Simulation summary

[DFT (PBEsol)] CdI2-type SiS₂, substitutional ruthenium on the silicon site, 1/9 substitution (remark: doubtful: it includes the strain energy of another functional's geometry): substitutional energy = 1.19 eV
[SG4] SrPt2CuSi2, (10-10) film, about 11 Å thick (on the ordered crystal's own axes), with Pd for the outermost Pt: work function φ = 4.29 eV
[DFT (r2SCAN)] Cs2TlMnCl6 (Fm-3m), (110) surface, 14.9 Å film: work function φ = 5.62 eV
[DFT (PBEsol)] Hf₂PdCu₂ (P4/mbm), substitutional nickel on the palladium site, 1/6 substitution: substitutional energy = 1.01 eV
[MACE-MPA-0 (machine-learned potential)] MgZnO₂ (Pmc2₁), neutral interstitial zinc, 32-atom supercell, elemental reference states: formation energy = 3.73 eV
[BEEF-vdW] BaIr(11-20) surface (P6₃/mmc), slab thickness = 5.3 Å (remark: doubtful): DOS near EF (about ±0.2 eV) = 0.640 states/eV per atom
[r2SCAN+SOC] Rh₆Al₂B(111) surface (Fm-3m), slab thickness = 13.5 Å: DOS near EF (about ±0.2 eV) = 0.701 states/eV per atom
[PBEsol+D3] GaAlSeS (P3m1), 2D slab, 2-layer slab: average electron effective mass = 0.51 m_e
[hybrid DFT (HSE06)] In₃S₄ (I4₁/amd), substitutional gallium on the indium site (6-fold site), 1/12 substitution: DOS near EF (about ±0.4 eV) = 0.274 states/eV per atom
[DFT (PBEsol)] Mg2Pt9Ga (P4/mmm), neutral Ga-on-Mg antisite, 24-atom cell, from the pure elements: formation energy = 0.46 eV
[r2SCAN+SOC] MgTiTa (P4/nmm): DOS near EF (about ±0.4 eV) = 0.910 states/eV per atom
[DFT (PBEsol)] Pd₂PtGe₂ (Cmc2₁): Debye temperature (elastic) = 238.9 K
[optB86b-vdW] Al₅P₂AsSb₂(100) surface (Imm2), slab thickness = 8.2 Å: E_vac − E_VBM = 5.42 eV
[DFT (r2SCAN)] Fe2Hf3Si4 (C2/m), (010) surface, 7.8 Å film: mean nearest-neighbour distance = 2.425 Å, height difference between the highest and lowest nuclei in the film = 6.215 Å, minimum atomic pair distance r_min = 2.259 Å
[r2SCAN+D3(BJ)] Ta₃MoS₇Se (R3m), neutral nitrogen in an interstitial position, 36-atom host supercell: DOS near EF (about ±0.4 eV) = 0.350 states/eV per atom
[DFT (r2SCAN)] MoMnF₅ (C2/c): highest spin moment of any atom = 4.590 Bohr magnetons